{"formula": "cubic Laves phase CaNi2", "xc": "PBEsol, Reuss's bound at 300 K", "PBEsol Reuss bulk modulus KR at 300 K [GPa]": 99.4}
{"formula": "Sc5Si2Te2", "sg": "Cmce", "xc": "PBEsol, Reuss's bound at 300 K", "PBEsol Reuss bulk modulus KR at 300 K [GPa]": 78.0}